First-principles data

[r2SCAN+rVV10] N2O adsorption on fluorinated bixbyite Y2O3(111), bridging F coverage 3.1 nm⁻², molecular adsorbate, areal density 0.52 nm⁻²: shortest O(adsorbate)-Y(surface) bond length = 2.63 Å, largest Δr(N–O) upon adsorption = 0.010 Å, maximum adsorption-induced N–N bond length change = -0.007 Å